Computed values

When the point defect C_N in zirconium nitride (space group I4/mmm) (25% C-doped, under -0.75% (001) epitaxial strain) is calculated with PBEsol, the electronic density of states near the Fermi level (within about 0.4 eV) is 0.281 states/eV per atom. When the MgKAs(100) surface (space group P4/nmm) (film thickness 9.2 Å) is calculated with PBE, the ionisation energy is 3.49 eV.